Crystal; Space group; Method; Remark; Total magnetic moment per atom [μB per atom]
KLiO; No. 194; DFT (PBE); -; 0.00
Ba2NbS6Ti; No. 164; r²SCAN+rVV10; -; 0.00
LiMo3O8Y; No. 156; DFT-LDA; -; 0.00
Cl2FGeRb; No. 11; r²SCAN+rVV10; -; 0.00
Ga2H12N3O12P3; No. 15; r2SCAN meta-GGA; -; 0.00
KPt; No. 194; r²SCAN+rVV10; -; 0.00
MgPt; No. 123; DFT (PBEsol); -; 0.00
Cu2GaNiO6; No. 146; r²SCAN+U; the magnetic order is undecided; 0.10
GePdSc; No. 62; r2SCAN meta-GGA; -; 0.00
Pb3S4Tl; No. 225; r2SCAN meta-GGA; -; 0.00
ReTc3Th2; No. 194; r2SCAN meta-GGA; -; 0.00
AuCu2In3Y3; No. 189; r2SCAN meta-GGA; -; 0.00
Br2CaINa; No. 63; r2SCAN meta-GGA; -; 0.00
BeGeNb2; No. 11; r2SCAN meta-GGA; -; 0.00
I2O5Sc2Sr3; No. 65; r²SCAN+rVV10; -; 0.00
BaOs2Sb2; No. 139; r²SCAN+rVV10; -; 0.00